Formula, System, Method, Remark, Isotropic 29Si hyperfine parameter at the most spin-polarized atom in charge state +1 [MHz]
missing Si atom close to the SiO₂/Si(110) heterointerface, "4.7 Å into the Si from interface 1, at a site bonded to 4 Si", DFT-HSE06, one site in one model; this method missed its lab check, -241.5